Computed values

Task: estimate the r2SCAN+D3(BJ)-ATM result for Au4SnGe3As4 (P1).
Answer: alloy formation enthalpy from the C2 parent compounds AuSnAs and AuGeAs 8.074 meV atom⁻¹

Task: estimate the HSE06 hybrid DFT result for Au2SnGeAs2 (P1).
Answer: alloy formation enthalpy from the C2 parent compounds AuSnAs and AuGeAs 10.68 meV atom⁻¹